Q: What does r2SCAN give for Ag substituting for Si at the Σ11 (113)[1-10] symmetric tilt grain boundary in fluorite CoSi2 (one solute atom per 0.94 nm²) (remark: not checked against measurements)?
A: The E<sub>seg</sub> at the most stable segregation site, relative to a substitutional site in bulk CoSi<sub>2</sub> (negative if bound) is -1.53 eV.

Task: estimate the r2SCAN result for P substituting for Co at the coincidence interface of Si-terminated CoSi2(111) with N-terminated WC-type TaN(0001) (substitutional on Co (1.6 Å from the interface plane, one solute per 0.86 nm²), 7:12 commensurate cells, misorientation 10.9°, TaN strains -2.2% and -2.2%) (remark: not checked against measurements; an idealized interface, with no sites tried inside the TaN; a lower structure may exist; the clean interface may be only metastable).
Answer: impurity segregation energy with respect to a substitutional lattice site in bulk CoSi<sub>2</sub> (negative if bound) -0.51 eV

Q: What does r2SCAN give for C replacing Si at the coincidence-lattice interface between Si-terminated CoSi<sub>2</sub>(111) and β-Si<sub>3</sub>N<sub>4</sub>(0001) (substitutional on Si (0.7 Å from the interface plane, one solute per 0.49 nm²), 4:1 commensurate cells, misorientation 0°, Si<sub>3</sub>N<sub>4</sub> strains -1.2% and -1.2%) (remark: not checked against measurements; an idealized interface, with no sites tried inside the Si3N4)?
A: The impurity segregation energy with respect to a substitutional lattice site in bulk CoSi<sub>2</sub> (negative if bound) is 0.26 eV.

Q: What does PBEsol give for P substituting for Co at the coincidence interface of Si-terminated CoSi2(111) with Ru(0001) (area per solute 0.86 nm², surface cell ratio 7:13, relative rotation 5.2°, residual Ru strain 2% / 2%) (remark: not checked against measurements; an idealized interface, with no sites tried inside the Ru)?
A: The E<sub>seg</sub> at the most stable segregation site, relative to a substitutional site in bulk CoSi<sub>2</sub> (negative if bound) is -0.58 eV.